DFT results

Compound & Symmetry & System & Theory & Remark & Result \\
\hline
intermetallic VMo$_{2}$ & C2/m, #12 & (0 0 1) facet, 13.1 Å thick film & HSE06 & - & density of states within about 0.2 eV of the Fermi level 0.545 states/eV per atom \\
intermetallic MgZr$_{4}$Cu & P4/mmm, #123 & - & PBEsol & without LO-TO splitting & top optical phonon 226 cm-1 \\